gas-phase reaction Al(CH3CH(CH2)CH3)2Cp → AlCp + CH3CH(CH3)CH2CH2CH(CH3)CH3; r2SCAN-D4//PBE0-D3(BJ) (remark: not checked against measurements); ΔH_rxn at 298 K 46.3 kJ/mol
the reaction AlH(CH3)2F* → Al(CH3)2F* + H* on Al-terminated Al3Ti(110); rev-vdW-DF2; Al-H bond length in the transition state (breaking bond) 2.06 angstrom; abs(ν_imag) at the TS, rigid slab 178 cm-1; net Bader charge of the adsorbate at the transition state -1.60 e; ΔZPE‡ (forward) -0.06 eV
Ni impurity at the bcc W Σ7 (321)[-111] symmetric tilt GB, W-site substitution, d = 0.6 Å from the GB plane, GB area per solute 0.94 nm²; r2SCAN meta-GGA (remark: this method missed its lab check); impurity segregation energy with respect to the substitutional position in bulk W (negative = attractive) -1.43 eV
gaseous AgBr; PBE0-D3(BJ); dipole moment μ 5.42 D; energy of the highest-lying occupied molecular orbital -7.22 eV; calculated E_LUMO − E_HOMO 4.10 eV; zero-point vibrational energy (ZPVE) 1.4 kJ/mol; standard molar entropy S°_m(298 K) 257 J/(mol K); harmonic wavenumber of the strongest infrared band 242 cm-1
Cu (#225), vacancy-trapped helium, He adjacent to 12 Cu, incl. vacancy formation, μ_He from He(g); r2SCAN+rVV10 on rescaled r2SCAN geometries (remark: not checked against measurements); E_sol (no ZPE) 2.83 eV; E_sol incl. r2SCAN ZPE 2.90 eV
hydroxylated monoclinic ZrO2(-111) with 4.5 bridging OH nm⁻², reaction [C4H8O]H* + MoO2Cl2 → [C4H8O]MoO2Cl* + HCl at a full inhibitor layer of butanal (bound by butanal + H* → C4H9O*; 3.0 per nm²), 1.33 nm² of surface per supercell; HSE06-D3(BJ)//r2SCAN+rVV10 (remark: not checked against measurements); TS energy relative to separated reactants -1.10 eV; energy barrier with respect to the adsorbed state 0.34 eV; E(adsorbed products) − E(separated reactants) -1.78 eV; reaction energy between isolated reactants and isolated products -1.40 eV
F on O's site in amorphous In-Ga-Zn oxide (In:Ga:Zn = 1:4:1), at an O site originally bonded to Ga at 1.87 Å, Ga at 2.10 Å, In at 2.18 Å, Fermi level at the conduction band minimum, against ½F2 and ½O2; HSE06 hybrid DFT (remark: a learned potential made the glass; not checked against measurements; one site in one model); E_f (q = +1) -1.40 eV; E_f (q = -1) 0.45 eV
a-Al2O3 with an OH site density of 7.2 sites/nm², MoCl5 adsorbed on a full inhibitor layer of butyl(dimethylamino)dimethylsilane (bound by SiMe2(nBu)(NMe2) + H* → SiC6H15* + C2H7N; 2.7 per nm²), surface cell area 1.11 nm², p = 10 Pa; transition-state theory on r2SCAN+rVV10 (remark: not checked against measurements; one patch of a glass that a learned potential made; the slab has a lower form; with estimated vibrations); log10 θeq of the intact molecule at 400 °C, neglecting reactions -8.7
gas-phase dissociative electron attachment e⁻ + GaMe2(NH3) → GaMe2⁻ + NH3; PBE0-D3(BJ)//ωB97X-D3(BJ) (remark: not checked against measurements); thermochemical threshold at 0 K -0.33 eV
trisilylamine adsorbed on a free monolayer of h-BN, non-dissociative adsorption, θ = 0.74 nm⁻²; rev-vdW-DF2//r2SCAN+rVV10 (remark: not checked against measurements); E_ads (negative for stable adsorption) -0.48 eV
GaN:Sc (29.2 cat%), layered hexagonal structure with the layers fixed flat, fully relaxed Ga34Sc14N48 supercell, one special quasi-random structure; DFT-LDA (remark: the same calculation in HSE06 missed its lab check); calculated Eg (counting any defect levels) 1.87 eV
the second intermediate in the aqueous cleavage of the Si-O bond of Si(OSiH3)2Cl-OSiH3 (a cluster model of SiO2) by HF2⁻, 3 further explicit waters, etchant at 1 mol/L, associative path; at this point: adduct; B3LYP-D4/C-PCM; distance between the central Si and the leaving O 1.854 angstrom; new Si–F bond length 1.625 angstrom; entering group–reaction centre–leaving group bond angle 88 °